First-principles data

Au2GaGe3As (Pmma, no. 51), (001) surface plane by RPBE => OOH adsorption energy (RPBE) 4.46 eV
Pd4Hg5Sb (Cmmm, no. 65), (010) surface plane by RPBE (remark: relaxed again to a b axis 6% longer than its try's) => OOH adsorption energy (RPBE) 4.05 eV
Ca2LaCu4O8 (P2/c, no. 13), (120) surface plane, slab: large by RPBE => OOH adsorption energy (RPBE) 3.34 eV
K2BiCu4O8 (P2/c, no. 13), (010) surface plane, slab: large by RPBE (remark: relaxed again to a b axis 7% longer than its try's) => OOH adsorption energy (RPBE) 4.28 eV